Computed values

When NaBrI6 (space group R-3m) is calculated with PET-OMat-S (machine-learned potential), the B_0 is 12 GPa. When Sn₃BaO₄ (space group P6̄2c) is calculated with PBEsol, the B_0 is 42 GPa. We ran PET-OMat-S (machine-learned potential) on MgGeBi₂ (space group P4/mmm) and found that its B_0 is 47 GPa. We ran rigid-ion Morse (force field) on Li₂GeO₃ (space group Cc) and found that its B_0 is 66 GPa. We ran r²SCAN on Ru₈Cr (space group I4/mmm) and found that its B_0 is 325 GPa. When Hf₃PO (space group Cmcm) (same cell size and shape as Hf₃PN) is calculated with PBEsol, the B_0 is 185 GPa. When Zn₃La₄ (space group R3̄) is calculated with PET-OMAD-S (machine-learned potential), the B_0 is 48 GPa. When CrCa₂SbO₆ (space group C2/m) is calculated with MACE-MPA-0+D3(BJ) (machine-learned potential), the B_0 is 163 GPa. We ran PET-MAD-S 1.6 (machine-learned potential) on CdZnP₈ (space group P1̄) and found that its B_0 is 61 GPa. We ran r²SCAN on Sn₄Ag₂In (space group C2/m) (same cell size and shape as PdAg₂Sn₄) and found that its B_0 is 100 GPa. We ran PET-OMat-S+D3(BJ) (machine-learned potential) on SrCl₂ (space group R3̄m) and found that its B_0 is 22 GPa. Experiment gives SrCl2 (Fm-3m) a bulk modulus of 36.2 GPa. When CdBa₂S₃ (space group P3̄m1) is calculated with r²SCAN, the B_0 is 53 GPa. When NiIrSr (space group Imma) is calculated with PET-OMat-S (machine-learned potential), the B_0 is 111 GPa. We ran r²SCAN on IrCa₆O (space group P3̄1m) and found that its B_0 is 24 GPa. We ran r²SCAN on Y2CoRu2 (space group Immm) and found that its B_0 is 118 GPa. When Al₄CoLu (space group Cmcm) is calculated with PET-OMat-S (machine-learned potential), the B_0 is 96 GPa.